Calculated properties

At the DFT (r2SCAN) level, H in an interstitial position in monoclinic MoAl$_4$ [Cm] shows a H–host binding energy for a single guest atom of 0.21 eV, a ΔV$_{rel}$(H_i) of 2.0 Å^3 and a change in total magnetization of the cell upon insertion of one H atom of 0.00 Bohr magnetons.
At the DD-RSH-CAM level, tetragonal MgZnS$_2$ [P$\bar{4}$m2] shows a theoretical fundamental gap at the DD-RSH-CAM level of 4.66 eV.
According to G₀W₀@r2SCAN, X2-Sc$_2$SiO$_5$ (start: r²SCAN) has a min. E$_g$^dir (G0W0, r2SCAN start) of 7.52 eV and a lowest direct bandgap relative to the fundamental bandgap (one-shot GW from r2SCAN) of 0.02 eV.
According to the study of a defect (r2SCAN, against HSE06's band edges), Ni at the Cu position in cubic Cu$_3$VS$_4$ [P$\bar{4}$3m] has an E$_{form}$ (mid-gap Fermi level, growth conditions favoring the defect) of 0.16 eV.
At the DFT (r2SCAN) level, the (10$\bar{1}$3) trigonal LiMgPt$_2$Al$_2$ surface [P$\bar{3}$m1] shows an E$_{surf}$ of 1.4 J m⁻².
According to r2SCAN+rVV10, smithsonite (ZnCO3) [R-3c] has a formation energy per atom of -1.6 eV per atom. In the lab, it shows a formation enthalpy of -194.2 kcal/mol (precipitated).
According to r2SCAN+rVV10, spinel MgCr$_2$O$_4$ has a net magnetic moment μ of 0.0 μ_B/atom.
According to DFT (r2SCAN), orthorhombic MnGaAl$_3$ [Imma] has an average volume per atom of 16 Å3/atom.
At the DFT-PBEsol level, orthorhombic MoGe$_2$ shows a formation energy per atom of -0.2 eV per atom.
According to r2SCAN+U, triclinic Ni$_{16}$GeSi$_{15}$O$_{48}$ [P1] has a net magnetic moment μ of 0.0 μ_B/atom.
According to DFT (r2SCAN), orthorhombic FeCo$_2$B [Pnma] has a density of 8.06 g/cm³, an energy relative to competing phases of 74 meV/atom, a cohesive energy E$_c$ of 5.24 eV per atom and a total density of states (TDOS) at E$_F$ of 0.59 per eV per atom.
At the DFT (r2SCAN) level, hexagonal CaY$_3$ [P$\bar{6}$m2] (remark: the magnetic order is undecided) shows a largest local moment of 0.34 Bohr magnetons, a spontaneous magnetization of 0.02 T, a magnitude of the spin polarisation P at the Fermi energy of 20 % and a FM stabilisation energy against the most favourable competing order of -8 meV per magnetic atom.
According to DFT (r2SCAN), tetragonal Ta$_2$ReB$_2$ [P4/mbm] has a formation energy per atom of -0.8 eV per atom.
At the DFT (r2SCAN) level, the (131) C49 HfGe$_2$ surface shows a vacuum work function of 4.4 eV.
According to vdW-DF3-opt2, triclinic NbS$_3$ has an average volume per atom of 19 Å3/atom.
According to r2SCAN+rVV10, the neutral Cu vacancy in tetragonal Cu$_2$BeSiTe$_4$ [I$\bar{4}$] (Cu-rich regime) has an E$_f$ of 0.1 eV.
At the DFT (r2SCAN) level, B2 PdAl [Pm-3m] shows a density of 7.80 g/cm³, a cohesive energy E$_c$ of 4.74 eV per atom and a total density of states (TDOS) at E$_F$ of 0.297 per eV per atom. When it is measured, the density is 7.812 g/cm³ (cubic, phase stable above 1128 K, X-ray).
At the DFT (LDA) level, ScZr [P-6m2] shows a spin-fluctuation repulsion μ$_s$ of 0.77.
At the DFT (r2SCAN) level, the (11$\bar{1}$) monoclinic Li$_2$Al$_2$Se$_3$S surface [C2] shows an E$_{surf}$ of 0.6 J m⁻².
According to DFT (r2SCAN), the (102) monoclinic Sc$_5$Zr$_4$N$_{10}$ surface [C2/m] has a vacuum work function of 2.8 eV.
At the DFT (r2SCAN) level, the (011) surface of Mg4Sb2O9 [P-1] shows an E$_{surf}$ of 1.1 J m⁻².
According to a learned potential (on structures that it relaxed and DFT didn't), scheelite-type YAsO$_4$ [I4$_1$/a] (ion: H, by: interstitial, directions: 3) has a MLIP hydrogen interstitial migration energy for three-dimensional diffusion of 0.541 eV.
At the hybrid DFT (HSE06) level, GdAg3Se3 [R-3] shows a theoretical electronic band gap of 1.6 eV.
According to r2SCAN+rVV10, cubic BaLa$_2$O$_4$ [Fd$\bar{3}$m] has an energy of the next band above the CBM at the same k-point, relative to the CBM of 0.29 eV, a minimum VB1–VB2 splitting over states near the VBM of 0.00 eV, a minimum eigenvalue of the hole effective-mass tensor of 1.71 m_0, a hole effective mass in the heaviest direction of 1.71 m_0, a magnitude of the exchange splitting of the valence band edge of 0.00 eV and a vertical energy spacing from the valence band edge to the next band below of 0.00 eV.